Computed values

[DFT-PBE] SnBiF (P3m1): D(E) averaged from about 0.2 eV below to about 0.2 eV above EF = 0.533 states/eV per atom
[DFT-PBE] hexagonal NiMo (P-6m2), on the lattice of NiFe: D(E) averaged from about 0.2 eV below to about 0.2 eV above EF = 0.716 states/eV per atom, average vF = 6.051 10⁵ m/s, max. atomic spin moment ms = 0.000 μB
[DFT-PBEsol] MoReS4, ultrathin sheet: D(E) averaged from about 0.2 eV below to about 0.2 eV above EF = 0.491 states/eV per atom
[DFT-PBE] monoclinic V2TaCrC4 (C2/m), on the lattice of V2TaMoC4: D(E) averaged from about 0.2 eV below to about 0.2 eV above EF = 0.461 states/eV per atom, spin polarisation near the Fermi level = -9.90 %, max. atomic spin moment ms = 1.527 μB